First-principles data

| crystal | symmetry | system | theory | remark | result |
|---|---|---|---|---|---|
| Sr3AlAs3 | Cmce | (001) surface, ending in Sr over 2 Sr | r2SCAN+rVV10 | - | γ_surf 0.56 J/m² |
| SiC | - | B migration by the vacancy mechanism, 4H, on Si's site, paired with a vacancy of Si, charge -2, unpaired electrons: 3 | RPA+ on r2SCAN's orbitals | The program warned of lost_moment; this method missed its lab check | (0 0 1) in-plane migration barrier 3.44 eV |